Simulation summary

AgBrCl5Cs2Pb (I4, No. 79) by DFT (LDA) -> average volume per atom 29.0 Å³/atom
C5Hf3Ta2 (C2/m, No. 12), neutral Hf_{Ta}, 30-atom cell, μi = μi(pure element) by DFT (r2SCAN) -> ΔEf -0.73 eV
Au6Ba2Sr (P6/mmm, No. 191), (10-10) slab, slab thickness = 14.3 Å by hybrid DFT (HSE06) (remark: doubtful: it includes the strain energy of another functional's geometry) -> surface energy per unit area 0.64 J/m2
α-Ta5Si3 (I4/mcm), Fe substituting for Ta (site 3 of 3), 10% Fe by DFT (LDA) -> density of states N(E) averaged over approximately EF ± 0.4 eV 0.491 states/eV per atom, degree of spin polarisation around EF -10.35 %, total spin magnetic moment of the cell 2.264 μ_B, maximum local spin moment 1.986 μ_B
Bi2Te3, neutral V_{Bi} (6-fold site) in a sheet, 30-atom supercell by hybrid DFT (HSE06) (remark: doubtful) -> vacuum work function 4.15 eV
BiCu3O4 (Pm-3n, No. 223), neutral H_{i}, 32-atom cell, μi = μi(pure element) by hybrid DFT (HSE06) (remark: doubtful: it includes the strain energy of another functional's geometry) -> ΔEf -0.29 eV
ErGaPd (Pnma, No. 62) by hybrid DFT (HSE06) -> calculated VBM–CBM gap 0.00 eV
BaSr4Zn (P4/mmm, No. 123) by r²SCAN+SOC -> formation energy from the elements -0.04 eV/atom